Computed values

Within r2SCAN, Mg diffusion along the Σ5 (001) twist grain boundary in fcc Al (remark: this method missed its lab check) is found to have a migration energy of the substitutional magnesium–aluminum vacancy complex along [310] of 0.57 eV, a migration energy of the substitutional magnesium–aluminum vacancy complex along [-130] of 0.56 eV, a migration energy of the Mg interstitial or interstitialcy along [310] of 0.76 eV and a migration energy of the Mg interstitial or interstitialcy along [-130] of 0.76 eV.